{"formula": "La2O3", "sg": "Pnma", "xc": "LDA", "computed band gap [eV]": 2.41, "measured": "La2O3 (P-3m1): band gap 5.4 eV"}